Computed values

crystal, space group, system, method, calculated electronic band gap [eV]
tetragonal Pb₄MgSeTe₄, I4/mmm, same cell size and shape as Pb₄CdSeTe₄, DFT-PBEsol, 0.81
Cr8Pt, I4/mmm, on the lattice of V8Pt, DFT-r2SCAN, 0.00
LaZnSi, P-6m2, -, HISS, 0.00
orthorhombic YAuOTe, Cmme, -, DFT-r2SCAN, 0.51